DFT results

We ran HSE06 on Y at the Hf position next to interstitial Cu in monoclinic hafnia (space group P21/c) (charge -1, spin 1/2, about C1 symmetry, nucleus: Hf with 7 O at 2.08 to 2.27 Å and 1 Cu at 2.70 Å, 2.7 Å from the atom with the most spin) (remark: hardly checked against measurements for such a metal; this charge is never the stable one; the orbital term is left out, and may be large; the isotropic part lacks core polarization) and found that its Hf-177 isotropic HFCC is -1.13 MHz and its ¹⁷⁷Hf anisotropic hyperfine parameter b (A∥ = a + 2b) is 4.25 MHz.